First-principles data

We ran HSE06 on r²SCAN geometries on an O atom (bonded to 1 In, 1 Ga and 1 Zn; to 2 In, 1 Ga and 1 Zn without the defect; 3.84 Å from the defect) at interstitial H (charge +1; as a hydroxyl; nearest metals Ga at 2.4 Å, In at 2.7 Å, Ga at 2.8 Å, Zn at 2.9 Å and Ga at 2.9 Å) in low-density amorphous InGaZnO₄ (5.53 g/cm³) (remark: such values missed their lab check; a learned potential made the glass) and found that its quadrupole coupling C_Q of ¹⁷O is 4.06 MHz.